Calculated properties

Compound, Case, Functional, Kinetic energy of the O along the normal (at 4.48 fs) [eV], Kinetic energy of the O along the normal (at 9.2 fs) [eV], Kinetic energy of the O along the normal (at 13.49 fs) [eV], Kinetic energy of the O along the normal (at 19.48 fs) [eV], Kinetic energy of the O along the normal (at 26.56 fs) [eV], Kinetic energy of the O along the normal (at 33.38 fs) [eV]
"fluorinated monoclinic ZrO2(001), with 7.5 bridging F per nm²", "recoil ejection of O from the surface, kick along the outward normal to the O atom, which has 3 O-Zr bonds to the surface and lies 1.75 Å below the highest atom, 1.07 nm² cell at 0 K, one trajectory after a recoil of 12.27 eV", r2SCAN molecular dynamics, 11.47, 9.87, 7.94, 5.34, 4.07, 2.97